Within r²SCAN, V2NiRh3 (space group Cmmm, no. 65) is found to have a states at the Fermi level of 0.73 per eV per atom.